| formula | space group | theory | current spin polarization [%] | r.m.s. velocity on the Fermi surface [10⁵ m/s] | minimum directional plasma frequency [eV] | ρ_0λ [10⁻¹⁶ Ω m²] | product of bulk resistivity and mean free path along the most favourable axis [10⁻¹⁶ Ω m²] | worst-axis ρλ product [10⁻¹⁶ Ω m²] |
|---|---|---|---|---|---|---|---|---|
| Cu2Sb-type MnAlGe | P4/nmm | r2SCAN+rVV10 | 42 | 4.93 | 3.58 | 19.6 | 18.7 | 20.2 |